At the DFT (PBEsol) level, HfTiInAl (I4/mmm, no. 139) shows a polycrystalline longitudinal elastic wave velocity vl of 4.819 km s⁻¹, a transverse elastic wave velocity in the polycrystal of 2.696 km s⁻¹ and a Debye temperature derived from elastic moduli of 339.0 K. At the HISS+SOC level, a (110) film of InGaAs2 (about 8 Å thick, with P for the outermost As) shows an electron affinity (EA) of 3.81 eV. At the DFT-LDA level, the (110) surface of KSrRhH6 (F-43m) (10.8 Å film) shows an electron affinity (EA) of 2.29 eV. At the DFT (PBEsol) level, the Os_Fe defect (next to 8 Fe) in Fe2Si (P-3m1, no. 164) (1/24 substitution) shows an energy of substitution of 1.82 eV.